First-principles data

rutile SnO2 (P42/mnm), Pd on Sn's site, charge 0
functional: r²SCAN
remark: such values missed their lab check, which had only other elements
initial-state Sn 3d binding-energy shift from the perfect crystal (mean over 2 atoms 3.2 Å from the defect's centre): -0.04 eV
initial-state Sn 3d binding-energy shift from the perfect crystal (mean over 3 atoms 3.7 Å from the defect's centre): 0.00 eV